Computed values

## exchange reaction ZrF4(g) + SiCl4(g) → ZrClF3(g) + SiCl3F(g)
ωB97X-D3(BJ) results
Zr-F distance (reacting bond in the first reactant): 1.90 Å
Zr-F Mayer bond order (reacting bond in the first reactant): 0.92
Hirshfeld charge on the Zr in the first reactant: 1.06 e
Si-Cl distance (reacting bond in the second reactant): 2.02 Å
Si-Cl Mayer bond order (reacting bond in the second reactant): 1.25
Hirshfeld charge on the Si in the second reactant: 0.34 e